{"formula": "amorphous InGaZnO4 with a low mass density of 5.53 g cm⁻³", "case": "In atom (bonded to 6 O; 2.64 Å from the defect) at interstitial H (charge +1; as a hydroxyl; nearest metals Zn at 2.5 Å, In at 2.6 Å, In at 2.6 Å, In at 2.7 Å and Ga at 2.9 Å)", "xc": "r2SCAN meta-GGA", "remark": "such values missed their lab check, which had only other elements; a learned potential made the glass", "¹¹⁵In NMR quadrupolar coupling parameter C_Q [MHz]": 93, "asymmetry parameter η of the electric field gradient tensor": 0.09}
{"formula": "a-InGaZnO (In:Ga:Zn = 2:1:1)", "case": "In atom (bonded to 5 O; 3.18 Å from the defect) at interstitial H (charge -1; as a hydroxyl; nearest metals Zn at 2.3 Å, In at 2.6 Å, In at 2.7 Å, In at 3.0 Å and In at 3.0 Å)", "xc": "LAK on r2SCAN geometries", "remark": "such values missed their lab check, which had only other elements; a learned potential made the glass; it may ionize in a larger cell; metals trap two of the electrons, and in HSE06 such forms are almost never as stable as charge +1", "¹¹⁵In NMR quadrupolar coupling parameter C_Q [MHz]": 223}
{"formula": "amorphous In-Ga-Zn oxide (In:Ga:Zn = 3:1:2)", "case": "In atom (bonded to 5 O; 3.85 Å from the defect) at an O vacancy (charge +2; the missing O was bonded to 3 In and 1 Zn; nearest metals In at 2.4 Å, In at 2.5 Å, In at 2.6 Å, Zn at 2.8 Å and In at 3.5 Å)", "xc": "LAK on r2SCAN geometries", "remark": "such values missed their lab check, which had only other elements; a learned potential made the glass", "¹¹⁵In NMR quadrupolar coupling parameter C_Q [MHz]": 347}
{"formula": "a-InGaZnO (In:Ga:Zn = 4:1:1)", "case": "In atom (bonded to 4 O and 1 H; to 5 O without the defect; 2.06 Å from the defect) at an O vacancy holding two H (charge 0; as two H on metals; the missing O was bonded to 4 In; nearest metals In at 2.2 Å, In at 2.2 Å, In at 2.2 Å, In at 2.3 Å and In at 3.7 Å)", "xc": "r2SCAN meta-GGA", "remark": "such values missed their lab check, which had only other elements; a learned potential made the glass; includes a lasting rearrangement of the glass", "¹¹⁵In NMR quadrupolar coupling parameter C_Q [MHz]": 291, "asymmetry parameter η of the electric field gradient tensor": 0.65}
{"formula": "a-InGaZnO (In:Ga:Zn = 4:2:3)", "case": "In atom (bonded to 5 O; 3.14 Å from the defect) at interstitial H (charge -1; as H on metal; nearest metals In at 1.7 Å, In at 2.4 Å, In at 3.1 Å, Zn at 3.3 Å and Zn at 3.6 Å)", "xc": "LAK on r2SCAN geometries", "remark": "such values missed their lab check, which had only other elements; a learned potential made the glass; usually not the lowest form at this charge; the sign means little, as η is near 1", "¹¹⁵In NMR quadrupolar coupling parameter C_Q [MHz]": -311}